Simulation summary

Calculations on the reaction SiMe3(NMe2) → SiMe3* + NMe2* (dissociative adsorption) on bare Si(100) surface with buckled (asymmetric) dimers ordered p(2×2) (surface supercell of 1.18 nm²) with r²SCAN+rVV10 yield a difference in zero-point energy between the transition state and the adsorbed state of -0.02 eV, a zero-point correction to ETS, with the separated reactants as the zero of energy of -0.01 eV, a zero-point vibrational energy (ZPVE) correction to the adsorption energy of the reactant before it reacts of 0.01 eV and a zero-point vibrational energy (ZPVE) correction to the reaction energy of the product relative to the separated reactants of 0.02 eV.